Computed values

La3SnN in Pm-3m, (211) surface; r2SCAN; surface energy 0.94 J/m^2
beta-TaON in P21/c, gap: HSE06, wavelength: 450, thickness: 500; r2SCAN+rVV10 with independent particles and HSE06's gap, where absorption reaches 1 per μm (remark: by direct transitions alone, 0.32 eV above the indirect gap); optical absorption edge taken at α = 1 μm⁻¹ 3.45 eV
Ti5Si3 in P63/mcm; r2SCAN; second-highest principal plasma energy divided by the highest 0.72; total solar absorptance of a smooth, flat surface 45 %; T_vis (daylight, 10 nm thick film) 23 %; plasmonic quality factor −ε1/ε2 at 633 nm 0.01; spectral reflectance at 633 nm 57 %; polarization contrast in reflectance at 633 nm 9 points
In5SnSb3Te in #1; Boltzmann equation in the hybrid HSE06 (remark: k-mesh untested); maximum-to-minimum directional phonon thermal conductivity ratio at 300 K from HSE06 1.02; HSE06 lattice thermal conductivity along the least conductive direction at 300 K 5.88 W/(m·K); average lattice thermal conductivity at 300 K from the Boltzmann transport equation (HSE06) 5.94 W/(m·K)
AgCd2AlTe4 in #121; HSE06; theoretical smallest direct gap 1.77 eV; theoretical E_gap with SO coupling 1.52 eV; mass per unit volume 5.47 g/cc; energy above the convex hull of competing phases 0 meV per atom
Sc4Ga2O in #139; HSE06; cutoff MFP giving half of the total lattice thermal conductivity at 300 K by the BTE with the HSE06 hybrid functional 20.2 nm; 4ph share of the total scattering rate of heat-carrying phonons at 300 K (HSE06 phonon BTE) 16.6 %
Na2Cu5Si4O14 in #2; r2SCAN+U with the gap of HSE06, with independent particles; extinction coefficient κ of the film at a wavelength of 193 nm 0.31; film n at 193 nm 1.79
LaAu2Bi in P63/mmc; r2SCAN, from the optical spectrum; Drude plasma energy ħω_p 3.41 eV
AgCdAlTe3 in I-42d, temperature: 300; r2SCAN; LTC in the direction of easiest heat flow at 300 K from the phonon Boltzmann equation at the r2SCAN level 1.86 W/(m·K); lattice contribution to the thermal conductivity at 300 K (directional average, single isotope per element, r2SCAN + BTE) 1.79 W/(m·K); fractional four-phonon contribution to the inverse lifetime of heat-carrying phonons at 300 K from Boltzmann transport theory at the r2SCAN level 21.9 %; phonon mean free path at 50% cumulative lattice thermal conductivity at 300 K (BTE, r2SCAN) 103.9 nm; lattice thermal conductivity along the a axis at 300 K from the Boltzmann transport equation with r2SCAN 1.86 W/(m·K); lattice contribution to the thermal conductivity along b at 300 K (Boltzmann transport, r2SCAN meta-GGA) 1.86 W/(m·K)
ordered Mg0.5Zn0.5S in #33; r2SCAN+rVV10; mean refractive index change per unit pressure 1.54 10⁻³ per GPa; stress-optical constant C_max 10.36 per TPa; maximum acousto-optic figure of merit M2 for longitudinal waves 0.53 10⁻¹⁵ s³/kg; Brillouin figure (n⁷p²/ρv)_max 44.0 10⁻⁹ m² s/kg
ZrV2O6 in Cm; derived from displacements and Berry phases for the dielectric response (r2SCAN+U); mean infrared-active phonon frequency 174 cm⁻¹
YMoO3 in #62, temperature: 300; HSE06; 4ph share of the total scattering rate of heat-carrying phonons at 300 K (HSE06 phonon BTE) 25.0 %; cutoff MFP giving half of the total lattice thermal conductivity at 300 K by the BTE with the HSE06 hybrid functional 4.3 nm
β-SeO2; HSE06; theoretical band-gap energy 5.20 eV
FeCoAl2 in #123; PBEsol (remark: the magnetic order is undecided); maximum magnetic moment on an individual atom 0.49 μ_B; saturation magnetic polarisation Js 0.11 T; magnitude of the spin polarisation of the Fermi-level density of states 64 %; energy of the lowest non-ferromagnetic order relative to the ferromagnetic state 4 meV per magnetic atom
CrB-type CaSi; r2SCAN, from the Fermi surface; ⟨ħω_p⟩ 2.71 eV
ordered Mg0.75Zn0.25Te in #215; HSE06; κph(300 K) along a from HSE06 Boltzmann transport calculations 11.39 W/(m·K); HSE06-BTE κl ∥ b at 300 K 11.39 W/(m·K); c-axis lattice thermal conductivity at 300 K from the Boltzmann transport equation with HSE06 11.39 W/(m·K); cutoff MFP giving half of the total lattice thermal conductivity at 300 K by the BTE with the HSE06 hybrid functional 197.4 nm; κL,avg (300 K, isotopically pure, BTE, HSE06) 11.83 W/(m·K); 4ph share of the total scattering rate of heat-carrying phonons at 300 K (HSE06 phonon BTE) 16.8 %